{"formula": "rutile-type rhodium dioxide", "xc": "DFT-r2SCAN", "magnetic moment [μ_B/atom]": 0.24}
{"formula": "Sr3Fe2SnO9", "sg": "P-3m1", "xc": "r²SCAN+U", "magnetic moment [μ_B/atom]": 0.53}
{"formula": "cubic Laves phase YCo2", "sg": "Fd-3m", "xc": "DFT-r2SCAN", "magnetic moment [μ_B/atom]": 0.67, "observed": "YCo2 (amorphous): saturation moment per atom 1.07 μB (approximate, moment per Co atom)"}
{"formula": "K2Cu(CO3)2", "sg": "Fdd2", "xc": "DFT-r2SCAN", "magnetic moment [μ_B/atom]": 0.09}
{"formula": "Ca3Mo2Si3O12", "sg": "Ia-3d", "xc": "r²SCAN+U", "magnetic moment [μ_B/atom]": 0.00}
{"formula": "manganotantalite (manganese tantalate)", "xc": "r²SCAN+U", "magnetic moment [μ_B/atom]": 0.00}
{"formula": "MgMnP4O12", "sg": "C2/c", "xc": "r²SCAN+U", "magnetic moment [μ_B/atom]": 0.00}
{"formula": "CsVBr3", "sg": "P63/mmc", "xc": "r²SCAN+U+rVV10", "magnetic moment [μ_B/atom]": 0.00}